[r2SCAN] one sulfur atom introduced into the amorphous WSi2 structure, in one cell, at the highest saddle of the easiest endless path, with nearby atoms Si 2.11, Si 2.12, Si 2.34, W 2.72 Å away (remark: a learned potential made the glass): ν_imag of S, frozen host, lowest of three modes = 52 1/cm, second-highest of the three vibrational frequencies of S in the frozen host = 292 1/cm, frequency of the highest of three localized S vibrations with the host held fixed = 400 1/cm